DFT results

Within r²SCAN, GeHfO3 (space group P21/m, no. 11) is found to have a mean distance d_avg of the 4 nearest atoms from the Ge site of 2.091 angstrom.